DFT results

* aminated monoclinic HfO2(001), with 3.8 bridging NH2 and 3.8 bridging OH per nm², surface N atom (bonded to H and 2 Hf, and to Cl of the adsorbate; level with the adsorbate-free surface's top heavy atom) beside reacted Cl2 (split into Cl (on Hf) and Cl (on N)), coverage 0.95 per nm²: HSE06 ΔSCF on r2SCAN+rVV10 geometries (remark: its lab check passed, but had no case like this; the surface is metastable, as it has a lower form; other products may be lower) N 1s core ionization energy (relative to the vacuum level of the surface with no adsorbate, calibrated using one experimental peak) 403.23 eV
* β-Si3N4(0001) with 6.0 NH2 and 6.0 NH per nm², surface N atom (bonded to H and Si, and to Zr of the adsorbate; accepting an H bond from N, donating an H bond to N; 0.1 Å above the adsorbate-free surface's top heavy atom) beside the adsorbed product of the step N-H* + Zr(NEtMe)4 → N-Zr(NEtMe)3* + HNEtMe, coverage 0.67 per nm²: r2SCAN ΔSCF on r2SCAN+rVV10 geometries (remark: its lab check passed, but had no case like this; the product may have lower forms) N 1s core ionization energy (relative to the vacuum level of the surface with no adsorbate, calibrated using one experimental peak) 400.18 eV, N 1s binding energy shift relative to the substrate peak -0.24 eV, initial-state component of the N 1s binding energy shift with respect to the substrate line -0.20 eV, relaxation contribution to the N 1s chemical shift with respect to the substrate peak -0.04 eV